First-principles data

## heavily tin-doped InP (F-43m, 1.2×10²¹ dopant atoms/cm³ on 6.25% of the phosphorus sites), periodic array of neutral dopants, at the undoped r2SCAN+rVV10 lattice, no spin-orbit coupling
TASK on r²SCAN geometries results
remark: not checked against measurements; its carriers are neither clearly free nor bound
shift of the conduction band edge on doping (aligned at the host's cores): 0.132 eV
spectral weight kept by the conduction band edge: 90 %
share of the conduction band edge on Sn: 1.2 %

## F-43m 3C-SiC with Be impurities filling 3.12% of the Si sites (N_Be = 1.5×10²¹ cm⁻³), periodic array of neutral dopants, at the undoped r2SCAN lattice, site symmetry 3m, no spin-orbit coupling
HSE06 on r²SCAN geometries results
remark: not checked against measurements; another form is close in energy, and other methods may prefer it; its carriers are neither clearly free nor bound
shift of the conduction band edge on doping (aligned at the host's cores): 0.138 eV
spectral weight kept by the conduction band edge: 99 %
share of the conduction band edge on Be: 0.7 %